* rutile O2Ti [P42/mnm], vanadium substitutional on titanium, charge 0, spin 1/2, about C2v symmetry, nucleus: Ti with 6 O at 1.90 to 2.01 Å, 2.92 Å from the atom with the most spin, mean of 2 alike: PBEsol on HSE06 geometries (remark: hardly checked against measurements for such a metal; its structure isn't quite that of the measured centre) isotropic part of the ⁴⁷Ti hyperfine tensor -5.41 MHz, axial component of the ⁴⁷Ti hyperfine tensor, (A∥ − a_iso)/2 -0.19 MHz